amorphous In-Zn-O with In:Zn = 1:3, In atom (bonded to 5 O; 3.32 Å from the defect) at interstitial H (charge +1; as a hydroxyl; nearest metals Zn at 2.5 Å, Zn at 2.5 Å, Zn at 2.6 Å, Zn at 2.6 Å and Zn at 2.6 Å) by r²SCAN (remark: such values missed their lab check, which had only other elements; a learned potential made the glass; includes a lasting rearrangement of the glass) → quadrupole coupling C_Q of ¹¹⁵In 77 MHz, field-gradient asymmetry η 0.70
Si–O bond-breaking reaction with two HF in aqueous etching of SiO₂, modeled by the Si(OSiH₃)(OH)₂-OSiH₃ cluster, 3 extra explicit H2O, [preassociated etchant] = 1 M, associative alternative to the lowest-energy path found by ωB97M-V/SMD//B3LYP-D4 (remark: this method missed its lab check) → Gibbs energy barrier at 25 °C (largest rise from the reactants or any minimum reached first) 63.9 kJ/mol
(100) silicon substrate, originally bare with buckled dimers in a p(2×2) pattern, that has taken up 0.8 × 10¹⁴ HBr/cm², recoil ejection of Br from the surface, PKA: outermost Br with 1 Br–Si bond to the surface, direction: outward normal, cell: 1.18 nm², temperature: 0 K by r²SCAN → length of its Br-Si bond to the surface (before the kick) 2.25 Å, Bader charge of the kicked Br (before the kick) -0.67 e
YRu₂Si₂ in I4/mmm, #139 by r²SCAN (remark: not checked against measurements) → share of the projected density of states at the Fermi level (Y s orbitals) 1 %, share of the projected density of states at the Fermi level (Y p orbitals) 2 %, share of the projected density of states at the Fermi level (Y d orbitals) 25 %, share of the projected density of states at the Fermi level (Si s orbitals) 3 %, share of the projected density of states at the Fermi level (Si p orbitals) 16 %, share of the projected density of states at the Fermi level (Si d orbitals) 1 %
oxidation of the germanium model compound Ge(GeH₃)₃–GeH₃ at its Ge–Ge bond by the HO₂⁻ anion in water, 3 more waters included explicitly, 1 mol dm⁻³ etchant, oxidation proceeds stepwise by ωB97M-V/C-PCM//B3LYP-D4 (remark: this method missed its lab check; ωB97M-V's barriers for Ge and SiGe are far above those from measured etch rates) → Gibbs energy barrier at 25 °C (largest rise from the reactants or any minimum reached first) 101.7 kJ/mol, log10 of the Eyring rate per bond in s⁻¹ (25 °C, 1 mol/L of etchant) -5.0
an isolated pair of neutral Zn and Pb atoms, lowest electronic state found, relative to the separate atoms by scalar-relativistic r2SCAN (remark: not checked against measurements; lacks spin-orbit coupling, which matters here) → interaction energy (1.1 Å apart) 131.1 eV, interaction energy (1.2 Å apart) 82.99 eV, interaction energy (1.3 Å apart) 52.92 eV, interaction energy (1.4 Å apart) 33.94 eV, interaction energy (1.5 Å apart) 21.78 eV, interaction energy (1.6 Å apart) 13.90 eV
bulk HfF4 in C2/c, etch reaction HfF4(s) + 4 Hacac(g) → Hf(acac)4(g) + 4 HF(g) by RPBE//r2SCAN+rVV10 (remark: only r2SCAN+rVV10 has a lab check's verdict) → overall reaction energy per atom removed 2.37 eV
O-terminated TiN(111) (1 ML of O on the sites of the next N layer, with H on one third of the O atoms), Si atom (in C6H19N2Si, which has no bond to the surface; bonded to 2 N and 2 C) of reacted SiMe2(NMe2)2 (turned into C6H19N2Si (with H from the slab, with no bond to the surface)), surface coverage 1.08 nm⁻² by r2SCAN+rVV10 (remark: an idealized termination; other products may be lower) → shortest bond length Si-N 1.70 Å, longest bond length Si-N 1.85 Å, shortest bond length Si-C 1.84 Å, longest bond length Si-C 1.87 Å, height above the adsorbate-free surface's top heavy atom 3.6 Å
SiN(C(CH₃)(NCH₃))(CH₃) adsorbed on Ni/Si-terminated NiSi(111) by r2SCAN+rVV10//rev-vdW-DF2 (remark: the same calculation in rev-vdW-DF2 missed its lab check) → formation energy (against CH4(g), NH3(g), SiH4(g) and H2(g)) 2.24 eV
a-Si₃N₄ with 4.3 NH₂/nm² and 4.3 NH/nm², bis(cyclopentadienyl)ruthenium adsorbed, in-plane cell area 1.16 nm², pressure of the gas 10 Pa by transition-state theory on r2SCAN+rVV10 (remark: not checked against measurements; one patch of a glass that a learned potential made; the slab has a lower form) → log10 of the equilibrium fractional coverage by the intact molecule, ignoring reactions (250 °C) -5.6
bare Ru(0001) vs. methylated a-SiO₂ as a SiOCH model (2.8 nm⁻² Si-CH₃, 1.4 nm⁻² OH), initial uptake of RuO4 after the inhibitor 2,2,6,6-tetramethyl-3,5-heptanedione (enol) (100 Pa; a layer with a one-molecule gap in each cell wherever it stays), at 10 Pa precursor by transition-state theory on rev-vdW-DF2//r2SCAN+rVV10 (no better than guessing on published processes) (remark: this method missed its lab check on sticking probabilities; first steps on ideal surfaces, not a film's selectivity; one patch of a glass that a learned potential made; the slab may have a lower form; this approach missed its lab check on selectivity; uptake on Ru(0001) is rough; uptake on SiOCH may be too low) → log10 of the uptake rate on Ru(0001) over that on SiOCH (150 °C) 13.8, log10 of the uptake rate on Ru(0001) over that on SiOCH (250 °C) 11.9, log10 of the uptake rate on Ru(0001) over that on SiOCH (350 °C) 10.6
bare Cu(111), reaction [C4H8S]H* + RuO4 → [C4H8S]ORuO2(OH)* at a full inhibitor layer of butanethiol (bound by BuSH → C4H9S* + ½ H2; 6.1 per nm²), 1.48 nm² cell by r2SCAN+rVV10 (remark: an unconfirmed saddle) → Bader charge of the reacting C atom at the transition state -0.08 e, Bader charge of the reacting H atom at the transition state 0.45 e
aqueous cleavage of the Hf-O bond of Hf(OH)3-OZr(OH)3 (a cluster model of doped or mixed HfO2) by HF2⁻, 3 extra explicit H2O, [etchant] = 1 M, incoming ligand coordinates to the metal first by ωB97M-V/SMD//B3LYP-D4 (remark: this method missed its lab check; the change with temperature is unreliable; the metal has fewer neighbors than in many solids, so may react far more easily than its film; the metal may hold too few waters; ωB97M-V's barriers on metals are below measured ones; forms with a further bridge, which can be much lower, were left out) → Gibbs energy barrier at 80 °C (largest rise from the reactants or any minimum reached first) 58.0 kJ/mol, log10 of the Eyring rate per bond in s⁻¹ (80 °C, 1 mol/L of etchant) 4.3
tetragonal V₅Si₃, after r2SCAN structural relaxation by HSE06 + Boltzmann transport with a constant relaxation time (remark: the same calculation in r2SCAN missed its lab check on Hall coefficients for a constant mean free path; the mean Hall coefficient's sign depends on the scattering that is assumed) → ordinary weak-field Hall coefficient at 295 K (negative if electron-like) (field along a) -0.614 ×10⁻¹⁰ m³/C, ordinary weak-field Hall coefficient at 295 K (negative if electron-like) (field along c) 2.92 ×10⁻¹⁰ m³/C, ordinary weak-field Hall coefficient at 295 K (negative if electron-like) (averaged over directions) 0.563 ×10⁻¹⁰ m³/C
silanol-terminated SiO₂ (α-cristobalite, (101) face) with 4.9 single ≡Si–OH sites per nm², C atom (in C4H8O; bonded to 2 H and 2 C; one of 2 alike) of reacted butanal (turned into C4H9O2 (with OH from the slab, on Si)), surface coverage 0.61 nm⁻² by r2SCAN+rVV10 (remark: other products may be lower) → bond length C-H 1.09 Å, bond length C-C 1.52 Å, height above the adsorbate-free surface's top heavy atom 1.7 Å
amorphous In-Ga-Zn oxide (In:Ga:Zn = 2:2:1), O atom (bonded to 3 Ga; 3.56 Å from the defect) at interstitial H (charge +1; as a hydroxyl; nearest metals Ga at 2.3 Å, Zn at 2.6 Å, Ga at 2.9 Å, In at 3.1 Å and Ga at 3.2 Å) by r²SCAN (remark: not checked against measurements; a learned potential made the glass; includes a lasting rearrangement of the glass; without the cell's charged background, about 0.2 eV higher per unit of positive charge; with the core hole its sign may differ) → initial-state O 1s binding-energy shift (relative to its element's mean in the defect-free film) 0.73 eV, initial-state O 1s binding-energy shift (relative to the same atom without the defect) -0.04 eV
5-cation-layer free-standing R3 HfO₂(111) slab, indexed on a 5.1 × 5.1 × 5.1 Å cell, with 2 H2O taken up on each face per 44 Å² cell, faces named by its polarization as cut by r2SCAN on r2SCAN+rVV10 geometries (remark: the same calculation in r2SCAN+rVV10 missed its lab check; the film left that phase as it relaxed, and what it became depends on the search; rough, as the bare film leaves this phase) → energy change from the bare film (per H2O taken up, negative if favorable) -1.410 eV
the gas-phase dissociation InH2(NEtMe)⁻ → InH2 + NEtMe⁻ by ωB97M-V//ωB97X-D3(BJ) (remark: not checked against measurements) → dissociation energy at 0 K 2.54 eV
YAuIn in P-62m, #189, after r2SCAN structural relaxation by r2SCAN with spin–orbit coupling + Boltzmann transport with a constant mean free path (remark: the same calculation in r2SCAN missed its lab check; so anisotropic that a polycrystal's value can lie far from the mean) → apparent carrier density from the size of the mean Hall coefficient at 295 K 0.315 ×10²² cm⁻³
amorphous phase of In-Ga-Zn-O with 4:1:1 cation stoichiometry, O atom (bonded to 2 In, 1 Ga and 1 Zn; 2.94 Å from the defect) at an O vacancy (charge 0; the missing O was bonded to 2 In, 1 Ga and 1 Zn; nearest metals Ga at 1.3 Å, In at 2.0 Å, In at 2.4 Å, Zn at 2.5 Å and In at 3.5 Å) by r²SCAN (remark: such values missed their lab check; a learned potential made the glass) → quadrupole coupling C_Q of ¹⁷O 1.58 MHz, field-gradient asymmetry η 0.18
aqueous [Cu(C₂H₇NO)(OH)(H₂O)₂]⁺ ion, square pyramidal, doublet, ligand bound by 1 alcohol OH and 1 amine N, protonated at coordinated alcohol O; ligand, in any protonation state: ethanolamine by ωB97M-V/SMD//B3LYP-D4 with no outer waters → intrinsic atomic orbital charge on Cu 1.40 e, intrinsic atomic orbital charge on the ethanolamine ligand 0.25 e, mean intrinsic atomic orbital charge per water ligand 0.06 e, intrinsic atomic orbital charge on the hydroxide ligand -0.77 e, intrinsic atomic orbital charge on the most positive H 0.435 e, spin population on Cu 0.73
polar orthorhombic (Pca21) HfO2 with Si on 6.25% of the cation sites, (001) film at 0% biaxial strain, one quasi-random Hf30Si2O64 cell, uniform polarization reversal through the tetragonal structure by LDA (remark: not checked against measurements; the tetragonal structure is distorted) → switching barrier 43.9 meV per formula unit, energy of the reversed state relative to the start, with the dopants left in place 16.4 meV per formula unit, spontaneous polarization (half the charge switched along c) 46.1 μC/cm²
F-terminated 4H-SiC(0001) (one F per surface Si atom), etch step (*C)3SiF + H(g) → Si-H-C, with the radical bridging the two atoms whose bond has parted (H• breaking the Si-C back bond, from the C side), 0.98 nm² surface cell by r2SCAN+rVV10 (remark: on the hexagonally stacked one of this polytype's two terraces) → length of the new C-H bond in the product 1.22 Å
O interstitial solute at the 86° (8 -9 1 5)/(4 -3 -1 -15) asymmetric GB in hcp-Ru, 143 sites prescreened with a machine-learned potential, this one at rank 105 from the most stable, 0.97 solute atoms per square nanometre by RPBE (remark: not checked against measurements) → segregation energy from its most stable site in bulk Ru (negative if bound) -0.93 eV